Compound	Case	Method	Remark	Bonded O–Ir distance [Å]	O–C(ads) bond length [Å]	O–Al(ads) bond length [Å]
Ir(111) with one fcc-bound O atom per four top-layer Ir atoms (2×2 periodicity)	surface O atom (bonded to Ir, and to C and Al of the adsorbate; 0.9 Å above the adsorbate-free surface's top heavy atom) beside reacted AlMeCl2 (split into AlCl2 (on Ir and O) and CH3 (on O)), adsorbate coverage of 0.98 per nm²	r²SCAN+rVV10	other products may be lower	2.14	1.43	1.79